Computed values

chd(ads) → cyclo[CH2CHCHCHCHCH](ads) + H(ads) on CO-precovered Rh(111) (7.9 CO per nm²), 1.01 nm² cell, chd: 1,3-cyclohexadiene by RPBE//rev-vdW-DF2 (remark: not checked against measurements) => reaction energy (each species adsorbed separately) -0.09 eV
silanol-terminated SiO2(101) in the α-cristobalite structure, α_OH = 4.9 OH/nm² (single silanols only), reaction O-SiH2(NEt2)* + O3 → O-SiH2(NEtCHMe-OOOH)* (oxidant's insertion; following O-H* + SiH2(NEt2)2 → O-SiH2(NEt2)* + HNEt2; the grafted Si is bonded to one O of the surface), surface cell area 1.63 nm² by r2SCAN+rVV10 (remark: not checked against measurements; an electron probably moves on adsorption; the surface has already gained unpaired spins) => adsorption energy before reaction (negative if bound) -0.51 eV
the aqueous cleavage of the Si-N bond of SiH(OH)2-NHSiH3 (a cluster model of silicon nitride) by HF2⁻ with NH4⁺, 3 further explicit waters, etchant at 1 mol/L, its parts already together, associative path by r2SCAN-D4/SMD//B3LYP-D4 (remark: this method missed its lab check; ωB97M-V's Si-N barriers are far below those from measured etch rates) => Gibbs energy barrier at 25 °C (largest rise from the reactants or any minimum reached first) 38.9 kJ/mol, log10 of the Eyring rate per bond in s⁻¹ (25 °C, 1 mol/L of preassociated etchant) 6.0
zinc blende indium monophosphide, substitutional antimony on the indium site, total magnetization (μB): 0 for q = +2, 1 for q = +1 by r2SCAN + one-dimensional multiphonon theory with HSE06 coupling (remark: other routes probably dominate; depends on where the coupling is taken; such values missed their lab check badly, and real capture can be far faster) => direct multiphonon capture cross-section at 300 K (hole capture at charge +1) 6.2e-19 cm²
first-order saddle point on the gas-phase ligand-exchange pathway from NbI5 + BCl3 to NbClI4 + BCl2I, singlet pathway, elementary step 1 of 2 by ωB97X-D3(BJ) => B-I distance (bond that the reaction forms) 2.69 Å, B-I Mayer bond order (bond that the reaction forms) 0.36
the reaction CH3C(C)NCCHN* → CH3C(C)NC* + HCN* on Al/Co-terminated CoAl(110) precovered with 14.3 Al per nm², 0.91 nm² cell by rev-vdW-DF2 (remark: the barrier may be too high, as the path starts above the reactants' lowest state; the surface itself rearranges; the barrier may be too low, as DFT didn't follow the whole path) => C-C distance in the transition state (breaking bond) 2.27 Å, magnitude of the transition state's imaginary frequency (rigid slab) 118 cm-1, zero-point correction to the forward barrier -0.10 eV
gaseous FeBr2, name: iron dibromide by binary-encounter-Bethe (BEB) theory on G0W0 levels//ωB97X-D3(BJ) (remark: not checked against measurements) => total electron-impact ionization cross section at 100 eV 11.3 Å², total electron-impact ionization cross section at 200 eV 8.90 Å², total electron-impact ionization cross section at 500 eV 5.31 Å², total electron-impact ionization cross section at 1000 eV 3.26 Å²
bare CoSi2(111), ending in a Si-Co-Si trilayer, ordered monolayer of the phosphonic acid C4H11O3P (R-PO(OH)2 → RPO3H* + ½ H2, R = butyl), grafting density 3.28 molecules/nm², 2 per simulation cell by optB88-vdW on rev-vdW-DF2 geometries (remark: this kind of calculation missed its lab check; such changes were mostly too negative; noisy by about 0.05 eV; a proton has passed between the heads, so the equation gives their average form; includes a rearrangement of the surface) => change in work function on coating -2.54 eV
amorphous SiO_x network with stoichiometry x = 1.75 (represented by Si40O70), one NH3 molecule by transition-state theory on rev-vdW-DF2 on r2SCAN+rVV10 geometries (remark: not checked against measurements; the glass is a bond-switching model; uncertain by an order of magnitude or more; a real film may be far more permeable; in some cells a lower path may be missing) => log10 of the permeability in mol/(m s Pa) (dilute gas, 200 °C, median over 5 cells) -22.6, log10 of the permeability in mol/(m s Pa) (dilute gas, 400 °C, median over 5 cells) -20.5, log10 of the permeability in mol/(m s Pa) (dilute gas, 900 °C, median over 5 cells) -18.3
bare β-Si3N4(0001), O atom (in C12H9Co2O6; bonded to C, and to Si of the surface; O-C 1.32 Å, O-surface Si 1.69 Å; one of 2 alike) of reacted dicobalt hexacarbonyl tert-butylacetylene (split into C12H9Co2O6 (on N and Si) and H (on N)), coverage 0.67 per nm² by r2SCAN ΔSCF on r2SCAN+rVV10 geometries (remark: its lab check passed, but had no case like this; the surface is metastable, as it has a lower form; other products may be lower) => core-level O 1s binding energy (from the vacuum level of the adsorbate-free surface, calibrated to one measured line) 537.82 eV
amorphous In-Ga oxide (In:Ga = 2:1), O atom (bonded to 3 In; 2.75 Å from the defect) at an O vacancy (charge +2; the missing O was bonded to 2 In and 2 Ga; nearest metals In at 2.1 Å, Ga at 2.2 Å, In at 2.2 Å, Ga at 2.5 Å and Ga at 3.7 Å) by DFT (r2SCAN) (remark: not checked against measurements; a learned potential made the glass; without the cell's charged background, about 0.2 eV higher per unit of positive charge; with the core hole its sign may differ) => initial-state O 1s binding-energy shift (relative to its element's mean in the defect-free film) -0.15 eV, initial-state O 1s binding-energy shift (relative to the same atom without the defect) 0.52 eV
clean In0.5Ga0.5As(110), surface As atom (bonded to In, and to 2 O of the adsorbate; 0.5 Å above the adsorbate-free surface's top heavy atom) beside reacted O3 (split into O2 (on As and Ga) and O (on As and Ga)), surface concentration Γ = 0.69 nm⁻² by r2SCAN ΔSCF on r2SCAN+rVV10 geometries (remark: its lab check passed, but had no case like this; the alloy is an ordered stand-in; other products may be lower) => core-level As 3d5/2 binding-energy shift (relative to the substrate's own line) 1.95 eV, initial-state part of the As 3d5/2 shift (relative to the substrate's own line) 1.36 eV, final-state (screening) part of the As 3d5/2 shift (relative to the substrate's own line) 0.59 eV
amorphous Ga-Zn mixed oxide with a molar Ga-to-Zn ratio of 1:2, Ga atom (neighbours O at 1.87, 1.89 and 1.90 Å; nearest metal Zn at 2.77 Å; 1.71 Å from the defect) with the most spin in its sphere at an O vacancy holding one H (charge 0; as H on metal; the missing O was bonded to 2 Ga and 1 Zn; nearest metals Ga at 1.7 Å, Ga at 2.0 Å, Zn at 2.1 Å, Zn at 2.5 Å and Zn at 3.4 Å) by DFT (r2SCAN) (remark: a learned potential made the glass; this form is never the stable one in HSE06) => net s spin on the atom (in its PAW sphere) 0.108 electrons, net p spin on the atom (in its PAW sphere) 0.098 electrons, net d spin on the atom (in its PAW sphere) 0.006 electrons
HF2⁻-mediated Si–N bond scission in the SiCN model cluster SiF3-NHSi(CH3)3 in water, associative pathway, 3 additional explicit waters, etchant concentration 1 mol/L by PBE0-D3(BJ)/SMD//B3LYP-D4 (remark: this method missed its lab check; the change with temperature is unreliable; ωB97M-V's Si-N barriers are far below those from measured etch rates) => log10 of the Eyring rate per bond in s⁻¹ (80 °C, 1 mol/L of etchant) 6.2
anatase TiO2/SiO2 (100) superlattice, 2 and 2 cation planes in turn, stress-free, space group P2/m, the ideal anatase cell's axes, single domain at 0 K and fixed strain by r2SCAN+rVV10 with PBEsol's Born charges and ε∞ (remark: this method missed its lab check) => lowest principal static permittivity 10.9, middle principal static permittivity 14.6, highest principal static permittivity 24.4
La2Si2O7 in the amorphous state, reaction Si-O + HF → Si-F + H-O of one molecule with one Si-O bond, one representative 1.61 Å bond forming angles of 94°, 96° and 145° at O, with 4 O ligands on the attacked Si and 1 Si and 3 La on the leaving O by r2SCAN+rVV10 (remark: this method missed its lab check on reaction energies; a learned potential made the glass; other bonds change too; the search is unsure in glasses with a metal; the attacked bond doesn't fully break) => reaction energy (from the free gas and the empty glass, negative if favourable) 0.45 eV